When Au3In5Sb [Imm2] is calculated with PET-OMAD-S (machine-learned potential), the formation energy per atom is -0.20 eV atom⁻¹.